Computed values

We ran r2SCAN+rVV10 on NiCoCr6V2Nb2 in P2/m and found that its atomic volume is 12.6 A^3/atom.